Task: estimate the r²SCAN on HSE06 geometries result for Ir on Ti's site in rutile TiO2 in P42/mnm (charge +2, spin 3/2, about D2h symmetry, nucleus: O with 3 Ti at 1.95 to 1.97 Å, 3.54 Å from the atom with the most spin, mean of 4 alike) (remark: in a test radical the isotropic part was over 25% off the all-electron value).
Answer: isotropic ¹⁷O hyperfine constant A_iso -1.07 MHz and anisotropic ¹⁷O hyperfine coupling constant b (A∥ = a + 2b) 0.42 MHz

Q: What does DD-r²SCAN give for substitutional Zr on the Y site in cubic yttrium(III) oxide in Ia-3 (on the Y site with 6 O neighbours at a mean 2.28 Å, net spin 0 μB at charge +1 and 1 μB at charge 0, in a metastable form at charge +1) (remark: the host also self-traps holes; such values missed their lab check)?
A: The vertical optical emission energy, defect to valence band, charge 0 before capture is 4.49 eV.

Q: What does r²SCAN give for vacancy-mediated migration of Sb in Mo2C (molybdenum hemicarbide) in Pbcn (on Mo's site, paired with a vacancy of Mo, axes a < c < b)?
A: The Bader charge on Sb at the saddle point is 0.46 e, the Sb magnetic moment at the saddle point is 0 Bohr magnetons, the V_rel (saddle point) is 3.0 Å³, the shortest Sb-C interatomic distance at the saddle point is 2.24 Å and the shortest Sb-Mo interatomic distance at the saddle point is 2.59 Å.

Task: estimate the rev-vdW-DF2 on r²SCAN+rVV10 geometries result for Ta on free-standing pristine 1L 1H-WSe2 under +2% biaxial strain (tensile) (remark: not checked against measurements; the top is a crossing of two electronic states; assumes that the spin changes freely).
Answer: through-plane migration barrier across the sheet from the deepest site 2.83 eV